First-principles data

We ran r2SCAN on (111) cleavage through a layer of substitutional Al on Si sites in Si (Fd-3m) (1.95 Al atoms/nm² (1 per 4 primitive surface cells), charge-neutral supercell, cleaved between atomic layers 2.36 Å apart) (remark: on a k-mesh that may miss the band edges) and found that its computed band-gap energy at an unrelaxed cleavage opening of 0.25 Å is 0.00 eV, its computed band-gap energy at an unrelaxed cleavage opening of 0.45 Å is 0.00 eV, its computed band-gap energy at an unrelaxed cleavage opening of 0.6 Å is 0.00 eV, its computed band-gap energy at an unrelaxed cleavage opening of 0.65 Å is 0.00 eV, its computed band-gap energy at an unrelaxed cleavage opening of 0.9 Å is 0.00 eV and its computed band-gap energy at an unrelaxed cleavage opening of 1.4 Å is 0.00 eV.
When an ordered alloy with Sb on 1 of 8 N sites in AlN (P63mc) (wurtzite structure, neutral Al8N7Sb cell of symmetry P3m1, in tension along [0001], other stresses relaxed) is calculated with HSE06 on r2SCAN geometries (remark: on a coarse k-mesh that may miss the band edges), the HOMO–LUMO gap at the maximum r2SCAN stress (zero if the dopant introduces carriers) is 1.02 eV.